With DFT-PBEsol, we obtain for tetragonal CaZnSiGeN4 (I-4) an average electron effective mass of 0.27 m_e. With DFT-HSE06, we obtain for Sr at the Mg position (SrMg) in rocksaline MgMoN2 (1 out of 8) a substitutional energy of 2.8 eV. With revPBE0, we obtain for N substituting for O (site 1 of 2) in Sr3IrO6 (R-3) (1 in 24) (remark: not the ground state) a computed largest energy gap near the Fermi level of 2.456 eV, a computed energy gap between occupied and unoccupied states of 2.456 eV, a net spin magnetization integrated over the cell of 9 μB and a largest atomic spin magnetic moment of 1.494 μB. With DFT-PBEsol, we obtain for a thin film exposing the (100) face of PdAgF4 (thickness ≈ 11 Å, indexed as {110} in the underlying tetragonal cell) a lattice parameter along the a axis of 3.420 angstrom, a lattice parameter b of 7.102 angstrom, a ⟨dNN⟩ of 2.049 angstrom and a geometric thickness (center to center of the outermost atoms) of 9.626 angstrom. Calculations on the (11-20) surface of Sc4PtNi3 (R-3m) (8.9 Å film) with HSE12s yield a WF of 3.5 eV. Calculations on rhombohedral Al4Zr2C5 (R-3m) with HISS yield an average DOS within approximately ±0.4 eV of the Fermi level of 0.077 states/eV per atom. With DFT-HSE06, we obtain for monoclinic Ta2Nb4CN5 (C2/m) an average DOS within approximately ±0.4 eV of the Fermi level of 0.231 states/eV per atom. With SG4, we obtain for hexagonal Sc2ZnAl3(10-10) surface (P63/mmc) (d_slab = 13.8 Å) an average DOS within approximately ±0.2 eV of the Fermi level of 0.801 states/eV per atom. Calculations on orthorhombic Fe2Ni(100) surface (Pnma) (d_slab = 10.0 Å) with DFT-r2SCAN yield an average DOS within approximately ±0.2 eV of the Fermi level of 0.715 states/eV per atom, a spin polarization near the Fermi level of -60.56 % and a largest atomic spin magnetic moment of 3.168 μB. With DFT-PBEsol, we obtain for the (110) surface of Pt5NiCu4 (P4/mmm) (5.8 Å film) a surface energy γ of 2.2 J/m^2. With DFT-PBEsol, we obtain for tetragonal MgInAl(100) surface (P4/nmm) (d_slab = 7.7 Å) (remark: doubtful) an average DOS within approximately ±0.2 eV of the Fermi level of 0.530 states/eV per atom. Calculations on a freestanding sheet of monoclinic antimony selenide (P21/c) (layer number N = 1) with TM yield a directional harmonic mean hole mass ⟨1/mh*⟩⁻¹ of 0.408 m_e. With DFT (LDA), we obtain for RbO2F2 (C2/m) (remark: doubtful: it includes the strain energy of another functional's geometry) a formation energy of -1.2 eV/atom. Calculations on monoclinic La4Au3Ag (Pm) with DFT-r2SCAN yield a lattice parameter along the a axis of 5.938 angstrom, a lattice parameter b of 4.895 angstrom and a length of lattice vector c of 7.665 angstrom. Calculations on S at the Se position (SSe) (site 2 of 5) in a sheet of ordered W0.4Mo0.6Se2 (1 out of 20) with DFT (LDA) yield an EA of 4.1 eV. Calculations on tetragonal Nb5S2 (I4/mmm) with DFT-PBEsol yield an average DOS within approximately ±0.2 eV of the Fermi level of 0.670 states/eV per atom, a GH of 40.42 GPa, a Hill-averaged Young's modulus of 110.5 GPa, a second-order elastic constant C11 of 283.7 GPa, a second-order elastic constant C12 of 137.8 GPa and a second-order elastic constant C13 of 77.84 GPa. With DFT-PBEsol, we obtain for Sb at the Te position (SbTe) in tetragonal CuZn2GaTe4 (I-42m) (1 out of 16) a computed largest energy gap near the Fermi level of 0.616 eV and a computed energy gap between occupied and unoccupied states of 0.000 eV. Calculations on monoclinic La2ZnSi (P21/m) with HISS yield an average DOS within approximately ±0.4 eV of the Fermi level of 0.682 states/eV per atom. Calculations on tetragonal AgIn8(101) surface (I4/mmm) (d_slab = 8.2 Å) with HSE03 yield a computed Eg of 0.0 eV. With DFT-PBEsol, we obtain for tetragonal magnesium fluoride(100) surface (d_slab = 13.9 Å) an EA of 3.0 eV. With DFT-PBEsol, we obtain for the (001) surface of Fe2Co3Pt4 (C2/m) (15.0 Å film) a surface energy γ of 2.7 J/m^2. With DFT-r2SCAN, we obtain for Lu at the Sc position (LuSc) (next to 2 In and 10 Sc) in cubic Sc7In (Fm-3m) (1 out of 28) a substitutional energy of 0.1 eV. Calculations on the neutral Nb vacancy (VNb) (site 2 of 4) in cubic TiNb15 (Pm-3m) (32-atom supercell) with DFT-PBEsol yield an average DOS within approximately ±0.4 eV of the Fermi level of 1.301 states/eV per atom. With DFT-r2SCAN, we obtain for Rh at the Pt position (RhPt) in tetragonal platinum(II) sulfide (1 out of 16) a substitutional energy of 0.5 eV. With DFT-PBEsol, we obtain for Sb at the Sn position (SbSn) in orthorhombic Al2SnO5 (Cmcm) (1 out of 6) (remark: doubtful: the moment doesn't fit the electron count, so bands are partly filled on this k-mesh) a net spin magnetization integrated over the cell of 0.889 μB and a largest atomic spin magnetic moment of 0.152 μB. With rev-vdW-DF2, we obtain for the neutral In vacancy (VIn) (next to 1 In and 3 Se) in trigonal ordered InSe0.5S0.5 (P-3m1) (32-atom supercell) (remark: doubtful: the cell isn't fully relaxed) a net spin magnetization integrated over the cell of 0.888 μB and a largest atomic spin magnetic moment of 0.159 μB. With PET-MAD-S 1.6 (machine-learned potential), we obtain for Cu at the Au position (CuAu) (14-fold site) in tetragonal CaAu6Si2 (P4/mmm) (1 out of 24) a substitutional energy of 0.3 eV. With MS0, we obtain for Au at the Ge position (AuGe) in tetragonal hafnium germanate (I41/a) (1 out of 4) (remark: doubtful: it includes the strain energy of another functional's geometry) a substitutional energy of 7.2 eV. With OFR2, we obtain for Ca5LaN4 (C2/m) a computed Eg of 0.0 eV. Calculations on K substituting for Ba (10-fold site) in BaIrO3 (C2/c) (1 in 6) with DFT-r2SCAN yield an average DOS within approximately ±0.4 eV of the Fermi level of 0.618 states/eV per atom. With HSE06+D3(BJ), we obtain for the neutral Se vacancy (VSe) (site 2 of 4) in monoclinic HfZr2TaSe8 (C2/m) (24-atom cell, μi = μi(pure element)) (remark: doubtful: it includes the strain energy of another functional's geometry) an E_f of 4.2 eV. Calculations on trigonal Sn2Sb2Se5 (P-3m1) with DFT-r2SCAN yield a computed largest energy gap near the Fermi level of 0.292 eV and a computed energy gap between occupied and unoccupied states of 0.292 eV.